Simulation summary

| compound | symmetry | theory | calculated band gap E_g [eV] |
|---|---|---|---|
| BeCd4S2Se3 | No. 160 | HSE | 1.68 |